Computed values

[DFT-PBE] B20 rhodium germanide, (001) face, film thickness 9.7 Å: density of states within about 0.2 eV of the Fermi energy = 0.542 states/eV per atom
[DFT-PBEsol] Pt2Mo-type MoNi2 [Immm], (001) surface, 15.2 Å film: density of states within about 0.2 eV of the Fermi energy = 0.964 states/eV per atom
[DFT-PBEsol] cubic iron [Fm-3m], (001) face, film thickness 8.5 Å (remark: doubtful): density of states within about 0.2 eV of the Fermi energy = 2.246 states/eV per atom
[rev-vdW-DF2] rhombohedral SnZnAsSb [R3m], (11-20) face, film thickness 6.4 Å (remark: doubtful): density of states within about 0.2 eV of the Fermi energy = 0.259 states/eV per atom